Computed values

## AuCu3 (#221), slip by 1/6[11-2] on the (111) plane, cut at d = 2.19 Å, in-plane biaxial strain ε∥ = −2% (tension positive)
PBEsol on r²SCAN geometries results
remark: not checked against measurements
unstable stacking fault energy (relaxed only along the normal): 180 mJ/m²
fault energy after the whole slip (relaxed only along the normal): 154 mJ/m²

## AlSb (#216), slip by 1/2[1-10] on the (111) plane, shuffle-set slip
LDA on r²SCAN geometries results
remark: not checked against measurements
unstable stacking fault energy (also relaxed sideways): 760 mJ/m²

## InP (#216), slip by 1/6[11-2] on the (111) plane, glide set, ε∥ = +2% (biaxial, in the slip plane, tension positive)
r2SCAN results
remark: not checked against measurements
unstable stacking fault energy (relaxed only along the normal): 1020 mJ/m²
fraction of the slip at the energy's maximum (relaxed only along the normal): 0.5
greatest restoring stress (relaxed only along the normal): 13.49 GPa
fault energy after the whole slip (relaxed only along the normal): 26.1 mJ/m²

## GaP (#216), slip by 1/2[1-10] on the (111) plane, shuffle plane, 2% in-plane biaxial compression
r2SCAN results
remark: not checked against measurements
unstable stacking fault energy (relaxed only along the normal): 1545 mJ/m²
fraction of the slip at the energy's maximum (relaxed only along the normal): 0.5
greatest restoring stress (relaxed only along the normal): 13.71 GPa

## GaN (#186), slip by 1/3[1-100] on the (0001) plane, glide-set plane, n-type with a carrier density of 10×10²⁰ cm^-3
PBEsol on r²SCAN geometries results
remark: not checked against measurements
unstable stacking fault energy (relaxed only along the normal): 1805 mJ/m²
fault energy after the whole slip (relaxed only along the normal): 27.2 mJ/m²

## Os (#194), slip by 1/3[-1-123] on the (11-22) plane
RPBE on r²SCAN geometries results
remark: not checked against measurements
unstable stacking fault energy (relaxed only along the normal): 2975 mJ/m²

## ZnO (#186), slip by 1/3[1-100] on the (0001) plane, glide-set plane, p-type with a carrier density of 10×10²⁰ cm^-3
PBEsol on r²SCAN geometries results
remark: not checked against measurements
unstable stacking fault energy (relaxed only along the normal): 928 mJ/m²
fault energy after the whole slip (relaxed only along the normal): 52.9 mJ/m²

## SiC (#186), slip by 1/3[2-1-10] on the (0001) plane, 4H polytype, shuffle set, n = 10×10²⁰ cm⁻³
HSE06 on r²SCAN geometries results
remark: not checked against measurements
unstable stacking fault energy (also relaxed sideways): 3687 mJ/m²

## NbC (Fm-3m), slip by 1/2[1-10] on (110)
RPBE on r²SCAN geometries results
remark: not checked against measurements
unstable stacking fault energy (relaxed only along the normal): 1377 mJ/m²

## ZnSe (#216), slip by 1/2[1-10] on the (110) plane
PBEsol on r²SCAN geometries results
remark: not checked against measurements; the true top may lie between two points
unstable stacking fault energy (also relaxed sideways): 782 mJ/m²

## HfC (#225), slip by 1/6[-1-12] on the (111) plane
LDA on r²SCAN geometries results
remark: not checked against measurements; this path leads to another fault
unstable stacking fault energy (also relaxed sideways): 3006 mJ/m²

## ZnTe (#216), slip by 1/2[1-10] on the (111) plane, shuffle-set slip
HSE06 on r²SCAN geometries results
remark: not checked against measurements
unstable stacking fault energy (also relaxed sideways): 671 mJ/m²

## CoSi2 (#225), slip by 1/2[110] on the (001) plane, slip between atomic layers separated by 1.33 Å
r2SCAN results
remark: not checked against measurements
unstable stacking fault energy (relaxed only along the normal): 3174 mJ/m²
fraction of the slip at the energy's maximum (relaxed only along the normal): 0.5
greatest restoring stress (relaxed only along the normal): 26.15 GPa

## AlV2C (#194), slip by 1/3[11-20] on the (0001) plane, slip between atomic layers separated by 2.16 Å
r2SCAN results
remark: not checked against measurements; this method probably overstates the magnetism
unstable stacking fault energy (also relaxed sideways): 1079 mJ/m²
fraction of the slip at the energy's maximum (also relaxed sideways): 0.44

## FeAl (Pm-3m), slip by 1/2[1-11] on (110)
r2SCAN results
remark: not checked against measurements
unstable stacking fault energy (also relaxed sideways): 781 mJ/m²
fraction of the slip at the energy's maximum (also relaxed sideways): 0.52

## PbS (Fm-3m), slip by 1/2[1-10] on (111)
HSE06 on r²SCAN geometries results
remark: not checked against measurements; the crystal is soft or unstable, so it depends on the cell's height
unstable stacking fault energy (also relaxed sideways): 320 mJ/m²

## ZrC (#225), slip by 1/2[110] on the (001) plane
PBEsol on r²SCAN geometries results
remark: not checked against measurements
unstable stacking fault energy (relaxed only along the normal): 2940 mJ/m²

## HfSi2 (Cmcm), slip by [10-1] on (010), between atomic planes 1.55 Å apart, axes c < a < b
LDA on r²SCAN geometries results
remark: not checked against measurements
unstable stacking fault energy (relaxed only along the normal): 1605 mJ/m²

## Nb (Im-3m), slip by 1/2[1-11] on (110), under 3% compressive strain along the plane's normal, counting the work against that constant stress
LDA on r²SCAN geometries results
remark: not checked against measurements
unstable stacking fault energy (relaxed only along the normal): 830 mJ/m²

## RuAl (Pm-3m), slip by 1/2[11-1] on (112)
RPBE on r²SCAN geometries results
remark: not checked against measurements
unstable stacking fault energy (relaxed only along the normal): 1140 mJ/m²
fault energy after the whole slip (relaxed only along the normal): 945 mJ/m²

## InAs (#216), slip by 1/2[1-10] on the (111) plane, shuffle-set slip, 2×10²⁰ conduction electrons per cubic centimeter
r2SCAN results
remark: not checked against measurements
unstable stacking fault energy (relaxed only along the normal): 847 mJ/m²
fraction of the slip at the energy's maximum (relaxed only along the normal): 0.5
greatest restoring stress (relaxed only along the normal): 6.57 GPa

## Ta (Im-3m), slip by [001] on (100)
RPBE on r²SCAN geometries results
remark: not checked against measurements
unstable stacking fault energy (relaxed only along the normal): 2323 mJ/m²

## AlNi (#221), [001](110) slip, εxx = εyy = +2%, with x and y in the plane
LDA on r²SCAN geometries results
remark: not checked against measurements
unstable stacking fault energy (also relaxed sideways): 760 mJ/m²

## Cd (#194), slip by 1/3[1-100] on the (0001) plane
PBEsol on r²SCAN geometries results
remark: not checked against measurements
unstable stacking fault energy (relaxed only along the normal): 74.4 mJ/m²
fault energy after the whole slip (relaxed only along the normal): 64.1 mJ/m²

## Rh (#225), slip by 1/6[11-2] on the (111) plane, next to a pre-existing ISF, as in twin formation
LDA on r²SCAN geometries results
remark: not checked against measurements
unstable stacking fault energy (relaxed only along the normal, relative to the perfect crystal): 701 mJ/m²
fault energy after the whole slip (relaxed only along the normal, relative to the perfect crystal): 223 mJ/m²

## Si (#227), slip by 1/2[1-10] on the (110) plane
PBEsol on r²SCAN geometries results
remark: not checked against measurements
unstable stacking fault energy (relaxed only along the normal): 1601 mJ/m²

## InN (P63mc), slip by 1/3[1-100] on (0001), in the glide set, with 10×10²⁰ free holes per cm³
LDA on r²SCAN geometries results
remark: not checked against measurements
unstable stacking fault energy (relaxed only along the normal): 1421 mJ/m²
fault energy after the whole slip (relaxed only along the normal): 67.1 mJ/m²

## HfN (Fm-3m), slip by 1/2[110] on (001)
RPBE on r²SCAN geometries results
remark: not checked against measurements
unstable stacking fault energy (relaxed only along the normal): 2154 mJ/m²

## ScN (#225), slip by 1/2[1-10] on the (110) plane
PBEsol on r²SCAN geometries results
remark: not checked against measurements
unstable stacking fault energy (relaxed only along the normal): 1622 mJ/m²

## Pt (Fm-3m), slip by 1/6[11-2] on (111), under 2% tensile biaxial strain in the plane
RPBE on r²SCAN geometries results
remark: not checked against measurements
unstable stacking fault energy (relaxed only along the normal): 352 mJ/m²
fault energy after the whole slip (relaxed only along the normal): 334 mJ/m²

## Al2O3 (R-3c), slip by 1/3[01-1-1] on (01-12), between atomic planes 1.35 Å apart
PBEsol on r²SCAN geometries results
remark: not checked against measurements
unstable stacking fault energy (relaxed only along the normal): 4261 mJ/m²

## Ru (#194), slip by 1/3[-12-10] on the (10-11) plane
LDA on r²SCAN geometries results
remark: not checked against measurements
unstable stacking fault energy (also relaxed sideways): 1672 mJ/m²